Computed values

## monoclinic YSc₄AlN₆ (Cm), neutral missing scandium atom (site 4 of 4), 24 atoms/cell
optB86b-vdW results
remark: doubtful: the moment doesn't fit the electron count, so bands are partly filled on this k-mesh
computed widest gap near the Fermi level: 0.738 eV
computed gap between filled and empty levels: 0.000 eV

## tetragonal Sc₂NiGa (P4/mmm)
vdW-DF results
density of states within about 0.4 eV of the Fermi level: 0.658 states/eV per atom

## monoclinic TiVSi₄(001) slab (C2/m), 14.2 Å thin film
r²SCAN results
surface energy: 1.37 J/m²

## tetragonal BaSrMg₂Co₂Ga₄ (P4/mmm)
MACE-MPA-0 (machine-learned potential) results
volume: 21.9 Å³ per atom

## rhombohedral InAl₃As₂Sb₂ (R3m)
r²SCAN results
volume: 27.5 Å³ per atom

## tetragonal Nb₄N₅ (I4/m), sulfur-on-nitrogen substitution (4-fold site), sublattice concentration 1/20
PET-OMAD-S (machine-learned potential) results
substitution energy: 1.24 eV

## trigonal La₃Pt₉ZnB₂ (P3̄m1), phosphorus-on-boron substitution, sublattice concentration 1/4
PBEsol results
density of states within about 0.4 eV of the Fermi level: 0.296 states/eV per atom

## Ru2Co7Cu7 (P3m1), Ir substituting for Co (site 5 of 7), 14.3% Ir
r²SCAN results
density of states within about 0.4 eV of the Fermi level: 0.674 states/eV per atom
spin polarisation near the Fermi level: -29.76 %
net spin moment of the cell: 10.73 μB
largest spin moment on one atom: 1.981 μB

## Pt8Pd (I4/mmm)
r²SCAN+SOC results
density of states within about 0.2 eV of the Fermi level: 1.622 states/eV per atom

## MgTe (R-3m), sheet, 2 layers
r²SCAN+D3(BJ) results
computed smallest direct gap: 3.421 eV
expt.: bulk MgTe (zincblende, F-43m): band gap = 3.4 eV (direct, low temperature)

## orthorhombic CoAlO₄ (Cmmm)
MACE-MPA-0 (machine-learned potential) results
shear modulus (Hill average): 63.72 GPa
Young's modulus (Hill average): 167.4 GPa
Poisson's ratio (Hill average): 0.313
longitudinal speed of sound in a polycrystal: 7.201 km/s
transverse speed of sound in a polycrystal: 3.754 km/s
elastic Debye temperature: 597.4 K

## Ag3GeS4 (Pmn21), (110) surface, 10.2 Å film
vdW-DF-cx results
electron affinity: 5.68 eV

## rhombohedral Y₂SiSe(112̄0) slab (R3̄m), 10.1 Å thin film
PBEsol results
density of states within about 0.2 eV of the Fermi level: 0.607 states/eV per atom

## MgNbCo₂, (110)-oriented film, ≈11-Å-thick layer
r²SCAN results
remark: doubtful
work function: 4.31 eV

## orthorhombic TiPdSi(001) slab (Pnma), 14.7 Å thin film
r²SCAN results
mean distance to the nearest neighbour: 2.478 Å
distance between the film's outermost nuclei: 13.27 Å
shortest distance between two atoms: 2.395 Å

## monoclinic ZrTi₂MoN₂ (P2/m), neutral titanium-on-molybdenum antisite, supercell size: 24 atoms, reference: pure elements
HSE06 results
remark: doubtful: it includes the strain energy of another functional's geometry
defect formation energy: -1.36 eV

## SrAg2GaSn (Imm2)
r²SCAN+SOC results
volume: 23.5 Å³ per atom

## In3GaTeS3 (Pm), Sn substituting for In (next to 1 In and 3 S), 8.33% Sn
r²SCAN results
computed widest gap near the Fermi level: 0.785 eV
computed gap between filled and empty levels: 0.000 eV

## trigonal BaTa₂O₆(112̄0) slab (P3̄1m), 10.7 Å thin film
GAM results
electron affinity: 2.98 eV

## VIr₈, (110)-oriented film, approximately 11 Å thick, {100} in cubic notation, with cobalt replacing the outermost iridium
SOGGA results
work function: 4.36 eV

## MgY2Sc (P4mm), neutral Mg interstitial, 32-atom cell, from the pure elements
OFR2 results
remark: doubtful: it includes the strain energy of another functional's geometry
defect formation energy: 1.45 eV

## hexagonal Nb₄B₂SnGe(112̄0) slab (P6̄m2), 6.5 Å thin film
r²SCAN results
surface energy: 2.51 J/m²

## tetragonal Nb₅S₄ (I4/m), tellurium-on-sulfur substitution, sublattice concentration 1/12
PBEsol results
density of states within about 0.4 eV of the Fermi level: 0.505 states/eV per atom

## orthorhombic In₅AlAs₃Sb₃ (Amm2)
HSE06 results
remark: doubtful: it includes the strain energy of another functional's geometry
energy of formation: -0.01 eV per atom